Simulation summary

DFT-r2SCAN predicts that a Ga atom (bonded to 4 O at 1.78 to 1.94 Å) in amorphous indium-gallium oxide (1:5 In:Ga) (sample 6, generated by quenching, no defect introduced) (remark: such values missed their lab check; a learned potential made the glass; the sign means little, as η is near 1) has a quadrupole coupling C_Q of ⁷¹Ga of -17.2 MHz and a field-gradient asymmetry η of 0.91. DFT-r2SCAN predicts that a Ga atom (with a share of the trapped electrons; neighbours O at 1.85 and 1.95 Å; nearest metal Zn at 2.43 Å; 3.57 Å from the defect) at interstitial H (charge -1; as a hydroxyl; nearest metals Ga at 2.4 Å, Zn at 2.4 Å, Zn at 2.5 Å, Ga at 3.0 Å and Ga at 3.4 Å) in amorphous Ga-Zn oxide (Ga:Zn = 2:1) (remark: such values missed their lab check; a learned potential made the glass; metals trap two of the electrons; includes a lasting rearrangement of the glass) has a quadrupole coupling C_Q of ⁷¹Ga of 45.6 MHz and a field-gradient asymmetry η of 0.81. DFT-r2SCAN predicts that a Ga atom (bonded to 4 O; 3.34 Å from the defect) (the lower in coupling of 2 such) at an O vacancy (charge 0; the missing O was bonded to 3 Ga; nearest metals Ga at 1.4 Å, Ga at 1.5 Å, Ga at 2.3 Å, Ga at 3.3 Å and Ga at 3.3 Å) in amorphous Ga2O3 (remark: such values missed their lab check; a learned potential made the glass) has a quadrupole coupling C_Q of ⁷¹Ga of -7.2 MHz and a field-gradient asymmetry η of 0.66. HSE06 on r2SCAN geometries predicts that a Ga atom (bonded to 5 O; 3.82 Å from the defect) at an O vacancy with one H 3.7 Å away (charge -1; as H on metal; the missing O was bonded to 1 In and 2 Ga; the metals nearest to the vacant site are In at 1.5 Å, In at 2.0 Å, In at 2.4 Å, In at 3.3 Å and Ga at 3.3 Å) in amorphous indium-gallium oxide (1:1 In:Ga) (remark: such values missed their lab check; a learned potential made the glass; it may ionize in a larger cell; metals trap two of the electrons, and in HSE06 such forms are almost never as stable as charge +1) has a quadrupole coupling C_Q of ⁷¹Ga of -10.2 MHz. DFT-r2SCAN predicts that a Ga atom (bonded to 4 O at 1.83 to 1.89 Å) (the lower in coupling of 2 such) in amorphous gallium-zinc oxide (5:1 Ga:Zn) (sample 3, generated by quenching, no defect introduced) (remark: such values missed their lab check; a learned potential made the glass) has a quadrupole coupling C_Q of ⁷¹Ga of 11.9 MHz and a field-gradient asymmetry η of 0.63. HSE06 on r2SCAN geometries predicts that a Ga atom (bonded to 4 O; 3.20 Å from the defect) at an O vacancy with one H 3.9 Å away (charge -1; as H on metal; the missing O was bonded to 1 Ga and 3 Zn; the metals nearest to the vacant site are Ga at 1.6 Å, Zn at 1.6 Å, Ga at 2.0 Å, Ga at 3.2 Å and Ga at 3.3 Å) in amorphous In-Ga-Zn oxide (In:Ga:Zn = 1:3:2) (remark: such values missed their lab check; a learned potential made the glass; it may ionize in a larger cell; metals trap two of the electrons, and in HSE06 such forms are almost never as stable as charge +1) has a quadrupole coupling C_Q of ⁷¹Ga of 13.4 MHz. DFT-r2SCAN predicts that a Ga atom (neighbours O at 1.90, 1.90, 1.94 and 2.03 Å; H at 1.66 Å; nearest metal Ga at 2.82 Å; 1.66 Å from the defect) at an O vacancy holding one H (charge -1; as H on metal; the missing O was bonded to 2 Ga and 1 Zn; nearest metals Ga at 1.4 Å, Zn at 1.9 Å, Ga at 2.3 Å, Ga at 3.0 Å and Zn at 3.4 Å) in amorphous InGaZnO4 (remark: such values missed their lab check; a learned potential made the glass; it may ionize in a larger cell; metals trap two of the electrons, and in HSE06 such forms are almost never as stable as charge +1) has a quadrupole coupling C_Q of ⁷¹Ga of -22.0 MHz and a field-gradient asymmetry η of 0.75. HSE06 on r2SCAN geometries predicts that a Ga atom (bonded to 4 O at 1.82 to 1.86 Å) in amorphous gallium-zinc oxide (1:1 Ga:Zn) (sample 4, generated by quenching, no defect introduced) (remark: such values missed their lab check; a learned potential made the glass; the sign means little, as η is near 1) has a quadrupole coupling C_Q of ⁷¹Ga of 10.3 MHz. LAK on r2SCAN geometries predicts that a Ga atom (bonded to 4 O; to 5 O without the defect; 3.06 Å from the defect) at interstitial H (charge -1; as a hydroxyl; nearest metals Ga at 2.3 Å, Zn at 2.5 Å, In at 2.6 Å, Ga at 3.1 Å and In at 3.1 Å) in amorphous mixed oxide of indium, gallium and zinc in the atomic proportions 2:3:1 (remark: such values missed their lab check; a learned potential made the glass; metals trap two of the electrons, and in HSE06 such forms are almost never as stable as charge +1; includes a lasting rearrangement of the glass; the sign means little, as η is near 1) has a quadrupole coupling C_Q of ⁷¹Ga of 9.3 MHz. DFT-r2SCAN gives a Ga atom (bonded to 4 O; 3.30 Å from the defect) at interstitial H (charge -1; as H on metal; nearest metals Ga at 1.6 Å, In at 1.9 Å, Ga at 2.9 Å, Ga at 3.3 Å and In at 3.6 Å) in amorphous indium-gallium oxide (1:2 In:Ga) (remark: such values missed their lab check; a learned potential made the glass; usually not the lowest form at this charge) a quadrupole coupling C_Q of ⁷¹Ga of -22.0 MHz and a field-gradient asymmetry η of 0.85. HSE06 on r2SCAN geometries predicts that a Ga atom (bonded to 5 O; 3.91 Å from the defect) at an O vacancy (charge 0; the missing O was bonded to 1 In and 3 Ga; nearest metals Ga at 1.5 Å, Ga at 2.0 Å, Ga at 2.4 Å, In at 2.5 Å and Ga at 3.2 Å) in amorphous mixed oxide of indium, gallium and zinc in the atomic proportions 1:4:1 (remark: such values missed their lab check; a learned potential made the glass) has a quadrupole coupling C_Q of ⁷¹Ga of -16.1 MHz. DFT-r2SCAN predicts that a Ga atom (bonded to 5 O; to 6 O without the defect; 2.13 Å from the defect) at an O vacancy (charge 0; the missing O was bonded to 2 In and 1 Ga; nearest metals In at 1.9 Å, In at 2.1 Å, Ga at 2.1 Å, In at 3.4 Å and In at 3.5 Å) in amorphous indium-gallium oxide (3:1 In:Ga) (remark: such values missed their lab check; a learned potential made the glass; it may ionize in a larger cell) has a quadrupole coupling C_Q of ⁷¹Ga of -22.0 MHz and a field-gradient asymmetry η of 0.58. LAK on r2SCAN geometries gives a Ga atom (bonded to 5 O; 3.52 Å from the defect) at an O vacancy (charge +2; the missing O was bonded to 3 In and 1 Ga; nearest metals In at 2.3 Å, Ga at 2.4 Å, In at 2.5 Å, In at 3.2 Å and Ga at 3.5 Å) in amorphous indium-gallium oxide (2:1 In:Ga) (remark: such values missed their lab check; a learned potential made the glass) a quadrupole coupling C_Q of ⁷¹Ga of 14.9 MHz. DFT-r2SCAN predicts that a Ga atom (bonded to 4 O; 3.45 Å from the defect) at an O vacancy holding two H (charge +2; as one H on metal and a hydroxyl; the missing O was bonded to 1 Ga and 3 Zn; nearest metals Ga at 1.7 Å, Zn at 2.1 Å, Zn at 2.3 Å, Zn at 2.9 Å and Ga at 3.4 Å) in amorphous gallium-zinc oxide (1:2 Ga:Zn) (remark: such values missed their lab check; a learned potential made the glass) has a quadrupole coupling C_Q of ⁷¹Ga of 16.1 MHz and a field-gradient asymmetry η of 0.18.